Simulation summary

Calculations on AuSe3 (Pnma, #62) with r2SCAN+rVV10 yield an absorption of a small sphere in water (400 to 700 nm) of 13 μm²/μm³ and an absorption of a small sphere in water (700 to 1350 nm) of 4.8 μm²/μm³. With HSE, we obtain for Zn6O11B3H (R3c, #161) a theoretical least direct gap of 4.85 eV and a theoretical band gap with spin-orbit coupling of 4.75 eV.